Calculated properties

(101) face of alpha-cristobalite (SiO₂) bearing 4.9 chlorine atoms per square nanometer, C atom (in CH3AlCl; bonded to 3 H and Al) of reacted AlMe2Cl (split into CH3AlCl2 (with Cl from the slab, on Cl) and CH3 (on Si)), coverage 0.61 per nm² / HSE06 ΔSCF on r2SCAN+rVV10 geometries (remark: its lab check passed, but had no case like this; other products may be lower) / C 1s binding energy (referenced to the vacuum level of the adsorbate-free surface, calibrated to one measured line): 289.15 eV
monoclinic (P21/c) ZrO₂ with Al on 6.25% of cation sites and H on 3.12% of anion sites, stress-free, one quasi-random Zr30Al2O62H2 cell / r2SCAN / ⟨ε^S⟩, static relative permittivity: 19.4 / lowest principal low-frequency permittivity at constant strain, electronic plus ionic: 16.3 / intermediate principal static dielectric constant at constant strain: 20.0 / largest eigenvalue of the static dielectric tensor at fixed strain: 22.0
pristine Mo(110), surface Mo atom (bonded to H and 10 Mo; level with the adsorbate-free surface's top heavy atom; one of 4 alike) beside reacted SiH3(NMe2) (split into C2H6NSi (on Mo) and 3 × H (on Mo)), coverage 0.89 per nm² / RPBE ΔSCF on r2SCAN+rVV10 geometries (remark: its lab check passed, but had no case like this; other products may be lower) / Mo 3d5/2 binding energy (referenced to the Fermi level, calibrated to one measured line): 227.71 eV / Mo 3d5/2 binding energy shift relative to the substrate peak: -0.19 eV
2H-WSe2 (P63/mmc) with V on 4.17% of the W sites (6.7×10²⁰ cm⁻³), bulk layered crystal, periodic array of neutral dopants, at the undoped r2SCAN+rVV10 lattice, no spin-orbit coupling / LAK on r2SCAN+rVV10 geometries (remark: not checked against measurements) / v_doped/v_undoped (band velocity at the Fermi surface, supercell folding corrected): 0.93 / spectral weight of the band crossing EF after unfolding: 81 % / contribution of vanadium orbitals to the band on the Fermi surface (FS): 14 % / replaced-atom character of the undoped band at the Fermi surface: 3.1 %
amorphous In-Ga-Zn oxide (In:Ga:Zn = 1:3:2), O atom (bonded to 3 Ga and 1 Zn; 3.63 Å from the defect) at interstitial H (charge +1; as a hydroxyl; nearest metals Zn at 2.3 Å, In at 2.6 Å, Ga at 2.8 Å, Zn at 2.9 Å and Ga at 2.9 Å) / r2SCAN (remark: not checked against measurements; a learned potential made the glass; includes a lasting rearrangement of the glass; without the cell's charged background, about 0.2 eV higher per unit of positive charge; with the core hole its sign may differ) / initial-state O 1s core-level binding energy shift relative to the O average in the defect-free film: 0.11 eV / initial-state oxygen 1s core-electron binding energy minus that of the same atom without the defect: -0.01 eV
HfZrO₄ [Pc, No. 7], La_{Zr}-W_{Hf} pair, polar orthorhombic phase, Hf and Zr in alternate (001) planes, charge -3, spin 1, about C1 symmetry, nucleus: Zr with 7 O at 2.06 to 2.22 Å, 3.46 Å from the atom with the most spin / PBEsol on HSE06 geometries (remark: hardly checked against measurements for such a metal; the isotropic part lacks core polarization) / ⁹¹Zr anisotropic hyperfine coupling constant b (A∥ = a + 2b): -0.49 MHz
BN [F-43m], Be on B's site next to Mg on B's site, charge -1, spin 1/2, about Cs symmetry / HSE06 / integrated spin density summed over all B sites: -0.01 electrons / integrated spin density summed over all Be sites: 0.00 electrons / integrated spin density summed over all Mg sites: 0.03 electrons / integrated spin density summed over all N sites: 0.98 electrons
Pd₂Al₃ [P3̄m1, No. 164], D513 structure, in tension along [10-10], other stresses relaxed / r2SCAN (remark: this method missed its lab check) / ideal tensile strength (ITS, first local maximum in true stress): 15.6 GPa / normalised ideal strength σid/E: 0.082
fluorinated monoclinic HfO2(-111), with 18.3 F per nm², ligand transfer F* + Htfac → tfac* + HF (tfac = trifluoroacetylacetonate), which hands tfac to a top Hf atom (originally bonded to 5 F and 3 O), 1.31 nm² cell / r2SCAN+rVV10 (remark: not checked against measurements; the starting site has a lower form; the surface is metastable, as it has a lower form) / adsorption energy before reaction (negative if bound): -1.11 eV / ΔEr from isolated reactants to desorbed products: -0.28 eV / E(adsorbed products) − E(separated reactants): 0.47 eV
aqueous-phase scission of the silicon–oxygen bond in SiF₃-OSiH₃ (a molecular model for SiO₂) by H₂O₂ (whose oxygen–oxygen bond stays intact), 3 further explicit waters, etchant at 1 mol/L, associative path / LC-ωPBE-D3(BJ)/SMD//B3LYP-D4 (remark: this method missed its lab check) / Gibbs free energy of activation ΔG‡ at 25 °C for the greatest climb from the reactants or any previously reached minimum: 60.9 kJ/mol / decadic logarithm of the Eyring–Polanyi rate per bond in s⁻¹ at 25 °C with etchant at 1 mol dm⁻³: 2.1
sandwich of m-phase HfO₂(010) between molybdenum (110) slabs (oxygen content raised by 5.6 atoms per nm²), O atom (bonded to 1 Hf at 1.97 Å and 2 Mo at 2.03 to 2.09 Å; 3.4 Å from the defect's centre; 1.3 Å outside the electrode's outer plane) at Y on Hf's site (3.0 Å into the monoclinic HfO2(010) from the electrode's outer plane) in a stack / r2SCAN ΔSCF (remark: atoms' shifts narrowly missed their lab check; one small model of the interface; atoms move off their sites) / O 1s BE shift vs. the same atom without the defect: 0.39 eV
monoclinic Ga₂O₃, In_{Ga}-Zn_{Ga} pair, charge -1, on the Ga site with 6 O at 1.94 to 2.07 Å, atom: Zn with 6 O at 1.99 to 2.24 Å, part of the defect / r2SCAN ΔSCF (remark: such values missed their lab check, which had only other elements) / Zn 2p BE shift referenced to the zinc-on-gallium defect with charge -1: 0.03 eV / initial-state contribution to the Zn 2p core-level shift relative to substitutional Zn on the Ga site in charge state -1: 0.04 eV / core-hole screening contribution to the Zn 2p binding-energy shift with respect to substitutional Zn_Ga with charge -1: -0.01 eV